We ran hybrid DFT (HSE06) on Hg on Hf's site in monoclinic HfO2 (space group P21/c) (charge -3, spin 1/2, about C1 symmetry, nucleus: O with 2 Hf at 1.93 to 2.01 Å and 1 Hg at 2.28 Å, 2.28 Å from the atom with the most spin) (remark: this charge is never the stable one) and found that its atomic p spin population ρp (PAW sphere) is 0.033 electrons.

We ran hybrid DFT (HSE06) on N on O's site next to N on O's site in anatase TiO2 (space group I41/amd) (charge -1, spin 1/2, about C1 symmetry, nucleus: O with 3 Ti at 1.92 to 2.00 Å, 2.75 Å from the atom with the most spin) (remark: this charge is never the stable one) and found that its atomic p spin population ρp (PAW sphere) is 0.029 electrons.